chalcopyrite magnesium silicon nitride / r²SCAN (remark: signs depend on the cell's orientation) / piezoelectric coefficient d14 2.8 pC/N / piezoelectric coefficient d36 10.2 pC/N
terbium indate (TbInO3) (P6_3cm) / r²SCAN (remark: signs depend on the cell's orientation) / piezoelectric coefficient d15 0.2 pC/N / piezoelectric coefficient d31 -0.2 pC/N / piezoelectric coefficient d33 0.2 pC/N
Al9CrO12(BO3)2 (P1) / r2SCAN+U and HSE06 (remark: signs depend on the cell's orientation) / piezoelectric coefficient d11 0.1 pC/N / piezoelectric coefficient d12 -0.1 pC/N / piezoelectric coefficient d13 0.0 pC/N / piezoelectric coefficient d14 -0.1 pC/N / piezoelectric coefficient d15 0.2 pC/N / piezoelectric coefficient d16 0.3 pC/N
ordered Sn0.5Si0.5Se2 (P-42c) / r2SCAN+rVV10 and r2SCAN (remark: signs depend on the cell's orientation) / piezoelectric coefficient d14 2.8 pC/N / piezoelectric coefficient d36 13.0 pC/N
MgGa2Te2Se2 (C2) / r2SCAN+rVV10 and r2SCAN (remark: signs depend on the cell's orientation) / piezoelectric coefficient d34 2.1 pC/N / piezoelectric coefficient d36 0.1 pC/N
P-phase copper(I) tetrathiomolybdate / r2SCAN+rVV10 and r2SCAN (remark: signs depend on the cell's orientation) / piezoelectric coefficient d14 3.7 pC/N / piezoelectric coefficient d36 3.7 pC/N
BaGe4O9 (P321) / r²SCAN (remark: signs depend on the cell's orientation) / piezoelectric coefficient d11 -1.3 pC/N / piezoelectric coefficient d14 0.8 pC/N
Cs2Ba2(CO3)3 (I2_13) / r²SCAN (remark: signs depend on the cell's orientation) / piezoelectric coefficient d14 1.3 pC/N
MgMn2Si4O12 (C2) / r2SCAN+U and HSE06 (remark: signs depend on the cell's orientation) / piezoelectric coefficient d34 -1.0 pC/N / piezoelectric coefficient d36 -3.3 pC/N
CsErSiS4 (P2_12_12_1) / r2SCAN+rVV10 and r2SCAN (remark: signs depend on the cell's orientation) / piezoelectric coefficient d14 0.5 pC/N / piezoelectric coefficient d25 3.3 pC/N / piezoelectric coefficient d36 -2.1 pC/N
sulfur (S) (P3_221) / r2SCAN+rVV10 and r2SCAN (remark: signs depend on the cell's orientation) / piezoelectric coefficient d11 -0.1 pC/N / piezoelectric coefficient d14 1.2 pC/N
Ba2Ag2SeSF2 (P4mm) / r²SCAN (remark: signs depend on the cell's orientation) / piezoelectric coefficient d15 2.6 pC/N / piezoelectric coefficient d31 0.6 pC/N / piezoelectric coefficient d33 -0.8 pC/N
gallium antimonate (GaSbO4) (I4_1md) / r²SCAN (remark: signs depend on the cell's orientation) / piezoelectric coefficient d15 -0.1 pC/N / piezoelectric coefficient d31 0.0 pC/N / piezoelectric coefficient d33 0.3 pC/N
WTe3O12 (P2) / r²SCAN (remark: signs depend on the cell's orientation) / piezoelectric coefficient d14 -2.0 pC/N / piezoelectric coefficient d16 -9.2 pC/N / piezoelectric coefficient d21 0.0 pC/N / piezoelectric coefficient d22 -0.2 pC/N / piezoelectric coefficient d23 0.1 pC/N / piezoelectric coefficient d25 -0.8 pC/N
Ag2MnSiS4 (I-42m) / r2SCAN and HSE06 (remark: signs depend on the cell's orientation) / piezoelectric coefficient d14 -12.6 pC/N / piezoelectric coefficient d36 -11.3 pC/N
Y3Cu3Sb4 (I-43d) / r²SCAN (remark: signs depend on the cell's orientation) / piezoelectric coefficient d14 -13.8 pC/N